formula; space group; theory; result
Mg3In2F8; C2/m; r2SCAN+rVV10; "average self-force constant of Mg 211 N/m; average self-force constant of In 56 N/m; average self-force constant of F 109 N/m"
Pd2P2O7; C2/c; r2SCAN; "average self-force constant of Pd 322 N/m; average self-force constant of P 949 N/m; average self-force constant of O 369 N/m"
ordered Hf0.5Zr0.5O2; I41/a; r2SCAN; "average self-force constant of Hf 335 N/m; average self-force constant of Zr 327 N/m; average self-force constant of O 224 N/m"
C4H14F2N2O10P2U2; P-1; r2SCAN+rVV10; average self-force constant of F 89 N/m
C6H4MoN6O8Zn2; I-42m; r2SCAN+rVV10; "average self-force constant of Zn 174 N/m; average self-force constant of Mo 1005 N/m; average self-force constant of C 813 N/m; average self-force constant of O 336 N/m; average self-force constant of N 740 N/m; average self-force constant of H 231 N/m"
Co5Ge; Cmmm; r2SCAN; "average self-force constant of Co 146 N/m; average self-force constant of Ge 139 N/m"
6R-tantalum diselenide; -; r2SCAN+rVV10; average self-force constant of Ta 205 N/m
Sn2H3CPO3Cl2; P-1; r2SCAN+rVV10; "average self-force constant of Sn 122 N/m; average self-force constant of H 220 N/m; average self-force constant of C 779 N/m; average self-force constant of P 918 N/m; average self-force constant of O 312 N/m; average self-force constant of Cl 51 N/m"
manganese(II) hexafluoroarsenate (Mn(AsF6)2); P-1; r2SCAN+U+rVV10; "average self-force constant of Mn 149 N/m; average self-force constant of As 825 N/m; average self-force constant of F 192 N/m"
SrLaMgTaO6; Pc; r2SCAN; "average self-force constant of Sr 120 N/m; average self-force constant of La 174 N/m; average self-force constant of Mg 170 N/m; average self-force constant of Ta 520 N/m; average self-force constant of O 190 N/m"
Ba3MgPt2O9; P-3m1; r2SCAN; "average self-force constant of Ba 105 N/m; average self-force constant of Mg 109 N/m; average self-force constant of Pt 604 N/m; average self-force constant of O 152 N/m"
Sr2FeRhO6; R-3; r2SCAN+U; "average self-force constant of Sr 88 N/m; average self-force constant of Fe 191 N/m; average self-force constant of Rh 587 N/m; average self-force constant of O 160 N/m"
PdSe2O5; C2/c; r2SCAN+rVV10; "average self-force constant of Pd 313 N/m; average self-force constant of Se 496 N/m; average self-force constant of O 236 N/m"
SrMgTe2; Pnma; r2SCAN+rVV10; "average self-force constant of Sr 66 N/m; average self-force constant of Mg 67 N/m; average self-force constant of Te 75 N/m"
Zn2Ge3O8; P4332; r2SCAN; "average self-force constant of Zn 181 N/m; average self-force constant of Ge 450 N/m; average self-force constant of O 276 N/m"
TiRuSi; Pnma; r2SCAN; "average self-force constant of Ti 128 N/m; average self-force constant of Ru 251 N/m; average self-force constant of Si 220 N/m"
Pb7SnTe8; Fm-3m; r2SCAN+rVV10; "average self-force constant of Pb 42 N/m; average self-force constant of Sn 35 N/m; average self-force constant of Te 56 N/m"
KMoO2(AsO4); Pnma; r2SCAN; "average self-force constant of K 44 N/m; average self-force constant of Mo 752 N/m; average self-force constant of As 747 N/m; average self-force constant of O 273 N/m"
aluminum oxyfluoride (AlOF); Pnma; r2SCAN; "average self-force constant of Al 398 N/m; average self-force constant of O 336 N/m; average self-force constant of F 160 N/m"
silver hydrosulfide (AgSH); Aem2; r2SCAN+rVV10; "average self-force constant of Ag 97 N/m; average self-force constant of H 136 N/m; average self-force constant of S 223 N/m"
Ta4Ni2N; Fd-3m; r2SCAN; "average self-force constant of Ta 253 N/m; average self-force constant of Ni 149 N/m; average self-force constant of N 277 N/m"
ordered MgTe0.5S0.5; I-42d; r2SCAN+rVV10; "average self-force constant of Mg 95 N/m; average self-force constant of Te 102 N/m; average self-force constant of S 118 N/m"
NiCo2SiO4; Cm; r2SCAN+U; "average self-force constant of Ni 138 N/m; average self-force constant of Co 134 N/m; average self-force constant of Si 675 N/m; average self-force constant of O 279 N/m"
Li5TcO6; C2/m; r2SCAN; "average self-force constant of Li 58 N/m; average self-force constant of Tc 656 N/m; average self-force constant of O 211 N/m"
PbHo2S4; Pnma; r2SCAN; "average self-force constant of Pb 39 N/m; average self-force constant of Ho 134 N/m; average self-force constant of S 99 N/m"
yttrium borohydride (Y(BH4)3); Fm-3c; r2SCAN; "average self-force constant of Y 176 N/m; average self-force constant of B 506 N/m; average self-force constant of H 143 N/m"
CuInO(PO4); Pnma; r2SCAN; "average self-force constant of Cu 208 N/m; average self-force constant of In 267 N/m; average self-force constant of P 990 N/m; average self-force constant of O 318 N/m"
K3SiTe3; C2/m; r2SCAN+rVV10; "average self-force constant of K 25 N/m; average self-force constant of Si 191 N/m; average self-force constant of Te 77 N/m"
niobium tetrafluoride (NbF4); I4/mmm; r2SCAN+rVV10; "average self-force constant of Nb 512 N/m; average self-force constant of F 146 N/m"
Er3CrS6; Pnnm; r2SCAN; "average self-force constant of Er 134 N/m; average self-force constant of Cr 177 N/m; average self-force constant of S 129 N/m"
Cu2ZnGeTe2S2; C2; r2SCAN; "average self-force constant of Cu 67 N/m; average self-force constant of Zn 85 N/m; average self-force constant of Ge 177 N/m; average self-force constant of Te 132 N/m; average self-force constant of S 139 N/m"
Zn2AlO2N; Cmc21; r2SCAN; "average self-force constant of Zn 167 N/m; average self-force constant of Al 384 N/m; average self-force constant of O 216 N/m; average self-force constant of N 339 N/m"